[r2SCAN + spin-orbit coupling] Hg3ZnS4 in P-43m (remark: The undoped crystal's own electrons and holes change the coefficient by 10 μV/K or more up to 10¹⁹ per cm³ at 600 K and up to 10¹⁹ at 900 K, and the second set's often at heavier doping and lower temperature too. Those values, of which some even have their sign reversed, hang on the gap, and on giving electrons and holes the same relaxation time. r2SCAN usually makes a gap too narrow. HSE06 gives these bands a gap of 1.04 eV): undoped Seebeck coefficient (300 K) = -544 μV/K, undoped Seebeck coefficient (600 K) = -243 μV/K, undoped Seebeck coefficient (900 K) = -151 μV/K
[r2SCAN+U] FeAlO3 in Pna21: isochoric specific heat at 298 K = 0.665 J/(g K)
[HSE06 + spin-orbit coupling] Bi4V2O11 in Cm, free carriers (electrons): highest power factor over relaxation time (300 K) = 4.2 ×10¹⁰ W/(m K² s), highest power factor over relaxation time (600 K) = 10 ×10¹⁰ W/(m K² s), highest power factor over relaxation time (900 K) = 16 ×10¹⁰ W/(m K² s)
[r2SCAN + spin-orbit coupling] SrCaAgBi in F-43m, hole-type charge carriers (remark: The undoped crystal's own electrons and holes change the coefficient by 10 μV/K or more up to 10¹⁹ per cm³ at 300 K, up to 10²⁰ at 600 K and up to 10²⁰ at 900 K, and the second set's often at heavier doping and lower temperature too. Those values, of which some even have their sign reversed, hang on the gap, and on giving electrons and holes the same relaxation time. r2SCAN usually makes a gap too narrow. HSE06 gives these bands a gap of 0.05 eV): highest power factor over relaxation time (300 K) = 20 ×10¹⁰ W/(m K² s), highest power factor over relaxation time (600 K) = 62 ×10¹⁰ W/(m K² s), highest power factor over relaxation time (900 K) = 94 ×10¹⁰ W/(m K² s)
[r²SCAN] NaBiO2 in C2/c: electronic permittivity = 4.76, ionic permittivity = 13.0, refractive index = 2.18, birefringence = 0.242, reflectance below the gap = 0.138, electronic polarisability = 8.24 Å³ per formula unit
[HSE06] LiCrMo2O8 in P-1: electronic permittivity = 3.77, refractive index = 1.94, birefringence = 0.062, reflectance below the gap = 0.102, electronic polarisability = 17.9 Å³ per formula unit
[r2SCAN+U] Ca2NbMoO6 in P2_1/c, at 300 kelvin: cubic forces at classical thermal displacements percent of harmonic = 15, four phonon percent of heat carrying phonons scattering = 10, tunnelling percent of conductivity = 10
[r²SCAN] Sr2InRuO6 in P2_1/c: highest phonon frequency = 753 cm-1, mean phonon frequency = 306 cm-1, Debye temperature of the mean phonon frequency = 587 K, widest phonon gap = 83 cm-1, zero point energy = 56.9 meV/atom, isochoric specific heat at 298 K = 0.417 J/(g K)
[HSE06] CdSiAsP in Cc: electronic permittivity = 9.76, refractive index = 3.12, birefringence = 0.049, reflectance below the gap = 0.265, electronic polarisability = 16.0 Å³ per formula unit
[r²SCAN] Ca2BiInO6 in P21/c, at 300 K: frequency below which heat is carried (50%) = 52 cm-1, frequency below which heat is carried (90%) = 250 cm-1
[r²SCAN] stannite-type Cu2ZnGeS4: mean on site force constant (Cu) = 70 N/m, mean on site force constant (Zn) = 100 N/m, mean on site force constant (Ge) = 229 N/m, mean on site force constant (S) = 160 N/m
[r2SCAN + spin-orbit coupling] HfTiO4 in I-4m2, hole-type charge carriers: highest power factor over relaxation time (300 K) = 10 ×10¹⁰ W/(m K² s), highest power factor over relaxation time (600 K) = 26 ×10¹⁰ W/(m K² s), highest power factor over relaxation time (900 K) = 42 ×10¹⁰ W/(m K² s)
[r2SCAN+U] BaCo3(P2O7)2 in P2_1/c: mean on site force constant (Ba) = 101 N/m, mean on site force constant (Co) = 155 N/m, mean on site force constant (P) = 1005 N/m, mean on site force constant (O) = 355 N/m
[r2SCAN+rVV10 and r2SCAN] BiO(NO3) in Aem2: largest longitudinal e = 1.85 C/m², largest longitudinal d = 24.3 pC/N, largest shear d = 39.1 pC/N, size of hydrostatic d = 23.6 pC/N, largest longitudinal g = 110 mV m/N, largest thickness coupling k2 = 21.4 %
[r²SCAN] GeTe2F12 in Pnnm: static permittivity = 6.9
[r²SCAN] pyrite-type PdN2, at 300 kelvin: cubic forces at classical thermal displacements percent of harmonic = 20, four phonon percent of heat carrying phonons scattering = 10, tunnelling percent of conductivity = 2
[r²SCAN] CsVOF4 in Pnma: energy of formation = -3.08 eV per atom
[r2SCAN+U] ZnNiGaO4 in C2/c: energy above hull = 2 meV/atom, density = 6.06 g/cm³
[r²SCAN] gamma-LiBO2, at 600 kelvin: cubic forces at classical thermal displacements percent of harmonic = 16, four phonon percent of heat carrying phonons scattering = 8, tunnelling percent of conductivity = 6
[r2SCAN + spin-orbit coupling] Ba3Lu2O6 in I4/mmm, hole-type charge carriers: highest power factor over relaxation time (300 K) = 10 ×10¹⁰ W/(m K² s), highest power factor over relaxation time (600 K) = 23 ×10¹⁰ W/(m K² s), highest power factor over relaxation time (900 K) = 31 ×10¹⁰ W/(m K² s)
[r²SCAN] NiCu2Zn in P4/mmm: plasma energy (a) = 6.6 eV, plasma energy (c) = 4.5 eV
[r2SCAN+U] orthorhombic TmCrO3, at 300 kelvin: lattice thermal conductivity (a) = 9.6 W/(m K), lattice thermal conductivity (b) = 8.0 W/(m K), lattice thermal conductivity (c) = 8.4 W/(m K)
[r²SCAN] AgMnCr4S8 in F-43m: mean on site force constant (Ag) = 85 N/m, mean on site force constant (Mn) = 118 N/m, mean on site force constant (Cr) = 162 N/m, mean on site force constant (S) = 139 N/m
[r2SCAN+rVV10 and r2SCAN] AgBi5S8 in F-43m: hole Frohlich coupling = 1.98, hole polaron binding = 55 meV, hole polaron mass = 2.5 m_e, mean longitudinal polar phonon = 27 meV